First-principles data

Ti3Zr2Ge4 (P2_1/c); DFT (PBEsol); ΔHf -0.92 eV atom⁻¹
manganese aluminum (Pmma); vdW-DF-cx (remark: doubtful: it includes the strain energy of another functional's geometry); ΔHf -0.19 eV atom⁻¹; vs experiment: MnAl (phase not stated): formation enthalpy = -43.4 kJ/mol, or -0.225 eV/atom
Zn3Cd2MgS6 (P31m); PBEsol+D3 (remark: doubtful: it includes the strain energy of another functional's geometry); ΔHf -0.88 eV atom⁻¹
Co5Pd (P4/mmm); SevenNet-l3i5 (machine-learned potential); ΔHf -0.01 eV atom⁻¹
LiLuTe2 (P-3m1); DFT (LDA) (remark: doubtful: it includes the strain energy of another functional's geometry); ΔHf -1.24 eV atom⁻¹
PtNiCo2B4 (Cm); hybrid DFT (HSE06); ΔHf -0.05 eV atom⁻¹
CuPd5Mg4 (P4/mmm); hybrid DFT (HSE06) (remark: doubtful: it includes the strain energy of another functional's geometry); ΔHf -0.76 eV atom⁻¹
GaZn3Mo2Ta4 (Amm2); BLYP (remark: doubtful: it includes the strain energy of another functional's geometry); ΔHf 0.07 eV atom⁻¹
Al4Pt4NiCoTi2 (Cm); hybrid DFT (HSE06) (remark: doubtful: it includes the strain energy of another functional's geometry); ΔHf -0.80 eV atom⁻¹
Y2PTe (R3m); MS-PBEl (remark: doubtful: it includes the strain energy of another functional's geometry); ΔHf -1.62 eV atom⁻¹
ordered Cu2CdSiTe3.5Se0.5 (P1); DFT (PBEsol); ΔHf -0.08 eV atom⁻¹
FeCoNi3 (P3m1); hybrid DFT (HSE06) (remark: doubtful); ΔHf -0.04 eV atom⁻¹
RuCa4O6 (R-3c); DFT (PBEsol); ΔHf -2.54 eV atom⁻¹
Cs6K4CuAgSb4 (P2/m); SevenNet-0 (machine-learned potential); ΔHf -0.37 eV atom⁻¹
CsKCuBrCl6 (I-4m2); hybrid DFT (HSE06); ΔHf -1.01 eV atom⁻¹
ZrSc2Mg2 (I4/mmm); hybrid DFT (HSE06) (remark: doubtful: it includes the strain energy of another functional's geometry); ΔHf -0.06 eV atom⁻¹
ordered La2PtPdAs0.5P1.5 (Imm2); DFT (r2SCAN); ΔHf -1.49 eV atom⁻¹
Mg6IrPd2 (P-3m1); DFT (PBEsol); ΔHf -0.36 eV atom⁻¹
NbZrNO3 (P2_1); MACE-MPA-0 (machine-learned potential); ΔHf -2.59 eV atom⁻¹
distrontium stannate (P4_2/ncm); r2SCAN+rVV10; ΔHf -2.72 eV atom⁻¹
zircon-type LuVO4 (I41/amd); MS-PBEl (remark: doubtful: it includes the strain energy of another functional's geometry); ΔHf -2.92 eV atom⁻¹
MoNb4Ta4 (I4/mmm); r2SCAN+SOC (remark: doubtful: it includes the strain energy of another functional's geometry); ΔHf -0.05 eV atom⁻¹
MoNbSi (Pnma); WC (remark: doubtful: it includes the strain energy of another functional's geometry); ΔHf -0.52 eV atom⁻¹
La6CN2 (P-1); DFT (r2SCAN) (remark: doubtful: it includes the strain energy of another functional's geometry); ΔHf -0.78 eV atom⁻¹
InAu2Cu2Sb (Imm2); DFT (r2SCAN); ΔHf 0.03 eV atom⁻¹
RuNiLaGe2 (I-4m2); r2SCAN+rVV10; ΔHf -0.69 eV atom⁻¹
SnCoTi (Pnma); DFT (r2SCAN); ΔHf -0.29 eV atom⁻¹
MgCdS2 (Cm); PET-MAD-S 1.6 (machine-learned potential); ΔHf -1.25 eV atom⁻¹
Sc5AsTe5 (C2/m); PET-OMat-S (machine-learned potential); ΔHf -1.24 eV atom⁻¹
NbMo2TiTe7Se (Pm); optB88-vdW (remark: doubtful: it includes the strain energy of another functional's geometry); ΔHf -0.39 eV atom⁻¹
ordered LiBr0.5I0.5 (Cm); DFT (LDA) (remark: doubtful: it includes the strain energy of another functional's geometry); ΔHf -1.66 eV atom⁻¹
InZn2Au2 (I4/mmm); hybrid DFT (HSE06) (remark: doubtful: it includes the strain energy of another functional's geometry); ΔHf -0.17 eV atom⁻¹